First-principles data

Formula; Symmetry; Functional; Result
LiAl(SO4)2; P3; r2SCAN; calculated Eg 4.14 eV
Be3AgBSe5; P1, no. 1; HSEsol; net magnetization 0.00 μB per atom